According to PBE, trigonal C1 N1 Nb2 Ti4 (space group P-3m1) has a ΔE_f of -0.72 eV atom⁻¹. At the AM05 level, CaSnBi2 (space group P4/mmm) shows a ΔE_f of -0.44 eV atom⁻¹. According to PBEsol, rhombohedral Co7 Ta3 W3 (space group R3m) has a ΔE_f of -0.19 eV atom⁻¹. At the PET-OMat-S (machine-learned potential) level, orthorhombic Al2 B1 Ga1 N4 (space group Aem2) shows a ΔE_f of -1.00 eV atom⁻¹.